PBEsol gives rhombohedral Y₂Lu₄O₉ (space group No. 146) a harmonic average of the effective mass of holes over crystal directions of 0.872 m_e.
PBEsol gives monoclinic TaYO₄ (space group No. 4) (sheared by +3.38% between the [001] and [010] axes) a harmonic average of the effective mass of holes over crystal directions of 1.934 m_e, an energy difference ΔE with respect to the unstrained lattice of 3.359 meV atom⁻¹ and a shearing stress (τ) of 2.710 GPa.
r²SCAN gives tetragonal ZrGeO₄ (space group No. 119) (remark: doubtful) a harmonic average of the effective mass of holes over crystal directions of 4.726 m_e.
PBE+D4 gives rhombohedral Cd₅S₃Se₂ (space group No. 160) (under uniaxial strain of +1.5% in the [0001] direction, other dimensions fixed) a harmonic average of the effective mass of holes over crystal directions of 0.264 m_e, an energy difference ΔE with respect to the unstrained lattice of 1.603 meV atom⁻¹ and an axial stress under uniaxial loading (tensile positive) of 1.281 GPa.